DFT results

Q: What does r²SCAN give for LuMn4Al8 (space group I4/mmm)?
A: The B_0 is 98 GPa.

Q: What does r²SCAN+rVV10 give for CdAlAsSe (space group Pmm2)?
A: The B_0 is 63 GPa.

Q: What does r²SCAN+rVV10 give for Li2BaSiS4 (space group I-42m)?
A: The B_0 is 47 GPa.

Q: What does r²SCAN+D4 give for BiCdO2Cl (space group P21/m)?
A: The B_0 is 55 GPa.

Q: What does r²SCAN give for NiEr₂S (space group No. 166)?
A: The B_0 is 88 GPa.

Task: estimate the r²SCAN result for BiGdO₃ (space group No. 148).
Answer: B_0 75 GPa

Task: estimate the r²SCAN result for FeMnCaSi₂ (space group No. 119).
Answer: B_0 85 GPa

Q: What does r²SCAN give for MgZn3S4 (space group P-43m)?
A: The B_0 is 73 GPa.

Q: What does r²SCAN give for CuIn2PS2 (space group I-4m2)?
A: The B_0 is 71 GPa.

Q: What does r²SCAN give for TiMgN₂ (space group No. 166)?
A: The B_0 is 218 GPa.

Task: estimate the r²SCAN result for AlGe (space group No. 2).
Answer: B_0 63 GPa

Q: What does r²SCAN+rVV10 give for In₃Pt₂ (space group No. 164)?
A: The B_0 is 135 GPa.